Compound, Symmetry, Case, Functional, Remark, Mean atomic volume [A^3/atom]
TiRu7, P-6m2, -, optB86b-vdW, -, 14
Pt7Ni2, P-31m, at 5 GPa, MEAM (force field), -, 14
Pb3GeS4, R-3m, -, DFT (PBEsol), -, 24
K2TlAsF6, R3, -, DFT (PBEsol), -, 19
Hf4Ga3Si5, Cm, -, HSE06 hybrid DFT, -, 17
CsAgO2, C2/c, -, DFT (PBEsol), -, 24
CuPt4, I4/m, +0.8% biaxial strain in the (001) plane, DFT (PBEsol), -, 14
Zr4CN, Cmmm, +2% biaxial strain in the (010) plane, HSEsol, -, 17
Co3PdMn4, Im-3m, -, HSE06 hybrid DFT, doubtful, 14
Sc2GeS4, R-3m, -, DFT-LDA, -, 21
HgZn3Te4, P-43m, -, r2SCAN meta-GGA, -, 30
GaAl3N4, C2/m, at 12 GPa, DFT (PBEsol), -, 8